Calculated properties

| compound | theory | remark | valence offset (film less substrate) [eV] | conduction offset (film less substrate) [eV] |
|---|---|---|---|---|
| ZnO (0001)A [P6₃mc]/MgAl₂Se₄ (0001) [R3̄m] heterojunction | r2SCAN+rVV10 with HSE06 band edges | - | -1.24 | -0.678 |
| YCuS₂ (100) [Pnma]/CdS (112̄0) [P6₃mc] heterojunction | r2SCAN+rVV10 with HSE06 band edges | - | 0.449 | 0.909 |
| Sb₂Se₃ (100) [Pnma]/SnO₂ (100) [P4₂/mnm] heterojunction | r2SCAN+rVV10 with HSE06 band edges | - | 2.76 | 1.25 |
| Li₂S (110) [Fm3̄m]/CuGaSe₂ (103) [I4̄2d] heterojunction, coincidence cell 4 | r2SCAN+rVV10 with HSE06 band edges | - | -1.57 | 1.39 |
| NaScO₂ (0001) [R3̄m]/Si (100) [Fd3̄m] heterojunction, coincidence cell 2 | r2SCAN+rVV10 with HSE06 band edges | - | -0.459 | 4.21 |
| BiVO₄ (010) [Pbcn]/La₂O₃ (011̄1) [P3̄m1] heterojunction | r2SCAN+rVV10 with HSE06 band edges | - | -0.652 | -2.38 |
| AlAs (110) [F4̄3m]/Ca₃WO₆ (001) [P2₁/c] heterojunction, coincidence cell 4 | r2SCAN+rVV10 with HSE06 band edges | - | 2.91 | 0.273 |
| Zn₃P₂ (001) [P4₂/nmc]/GaAs (100) [F4̄3m] heterojunction | r2SCAN+rVV10 with HSE06 band edges | - | 0.260 | 0.125 |
| CaCl₂ (010) [Pnnm]/Si (100) [Fd3̄m] heterojunction, coincidence cell 4 | r2SCAN+rVV10 with HSE06 band edges | - | -3.77 | 2.16 |
| AlGaN₂ (100) [Pmc2₁] [wurtzite (11-20)]/Ca₃Ti₂O₇ (110) [Cmc2₁] heterojunction | r2SCAN+rVV10 with HSE06 band edges | - | 1.16 | 1.52 |
| Sr₃BiN (110) [Pm3̄m]/KCl (100) [Fm3̄m] heterojunction | r2SCAN+rVV10 with HSE06 band edges | - | 5.49 | -0.378 |
| SrS₂ (112) [I4/mcm]/LaYO₃ (100) [Pnma] heterojunction | r2SCAN+rVV10 with HSE06 band edges | - | 1.84 | -2.14 |
| AlF₃ (101̄1) [R3̄c]/LiNbO₂ (0001) [P6₃/mmc] heterojunction | r2SCAN+rVV10 with HSE06 band edges | - | -8.47 | -0.0788 |
| P-421m BaSe3(100) on R-3m B(10-11), fit 2 | r2SCAN+rVV10 with HSE06 band edges | - | -0.539 | -0.734 |
| P4mm BaTiO3(110) on P-421m BaSe3(100) | r2SCAN+rVV10 with HSE06 band edges | - | -1.79 | -0.363 |
| Pnnm PtO2(010) on P63/mmc BN(0001) | r2SCAN+rVV10 with HSE06 band edges | - | -0.612 | -4.02 |
| LiI (100) [Fm3̄m]/CdSe (101̄0) [P6₃mc] heterojunction | r2SCAN+rVV10 with HSE06 band edges | - | -0.521 | 2.99 |
| Cu₂O (110) [Pn3̄m]/MgAl₂O₄ (110) [Fd3̄m] heterojunction | r2SCAN+rVV10 with HSE06 band edges | - | 3.23 | -2.08 |
| Sb₂Se₃ (100) [Pnma]/Ge (100) [Fd3̄m] heterojunction, coincidence cell 2 | r2SCAN+rVV10 with HSE06 band edges | - | -1.11 | -0.437 |
| P-4m2 InGaAs2(100) [zincblende (110)] on P63/mmc InGaO3(11-20) | r2SCAN+rVV10 with HSE06 band edges | - | 3.07 | 0.333 |
| InAs (111)A [F4̄3m]/Na₂Se (111) [Fm3̄m] heterojunction, coincidence cell 2 | r2SCAN+rVV10 with HSE06 band edges | - | 1.98 | -0.673 |
| BaSiN₂ (010) [Cmce]/OsAs₂ (010) [Pnnm] heterojunction | r2SCAN+rVV10 with HSE06 band edges | - | 0.561 | 3.44 |
| GdNbO₄ (010) [C2/c]/CaMg₂As₂ (0001) [P3̄m1] heterojunction | r2SCAN+rVV10 with HSE06 band edges | 4f levels left out | -4.63 | -1.29 |
| MoS₂ (0001) [P6₃/mmc]/Al₂O₃ (0001) [R3̄c] heterojunction, coincidence cell 2 | r2SCAN+rVV10 with HSE06 band edges | - | 1.49 | -5.25 |
| MgAs₄ (103) [P4₁2₁2]/ZnS (110) [F4̄3m] heterojunction | r2SCAN+rVV10 with HSE06 band edges | - | 1.58 | -0.424 |
| ZnV₂O₆ (001) [C2/m]/BiVO₄ (110) [C2/c] heterojunction, coincidence cell 3 | r2SCAN+rVV10 with HSE06 band edges | - | -0.741 | -0.296 |
| SiS₂ (110) [Ibam]/NdPO₄ (011) [P2₁/c] heterojunction | r2SCAN+rVV10 with HSE06 band edges | 4f levels left out | 1.26 | -2.38 |
| BaSb₂O₆ (101̄2) [P3̄1m]/GaN (112̄0) [P6₃mc] heterojunction | r2SCAN+rVV10 with HSE06 band edges | - | -2.60 | -0.939 |
| Bi₂O₂Te (112) [I4/mmm]/ZrO₂ (001) [P4₂/nmc] heterojunction | r2SCAN+rVV10 with HSE06 band edges | - | 3.77 | -1.72 |
| CdSiAs₂ (101) [I4̄2d]/BaSnO₃ (110) [Pm3̄m] heterojunction | r2SCAN+rVV10 with HSE06 band edges | - | 2.61 | 1.48 |
| BiAlO₃ (112̄0) [R3c]/TiO₂ (100) [P4₂/mnm] heterojunction | r2SCAN+rVV10 with HSE06 band edges | - | -0.0498 | 0.256 |
| AgCl (100) [Fm3̄m]/GaAs (100) [F4̄3m] heterojunction, coincidence cell 2 | r2SCAN+rVV10 with HSE06 band edges | - | -2.09 | -1.04 |